DFT results

Within B1WC, Be3Zn3S5Se [P3m1] is found to have a calculated energy gap of 3.05 eV.

KAu2PSe4 [I222] was studied in HSE06, where its calculated energy gap equals 2.09 eV.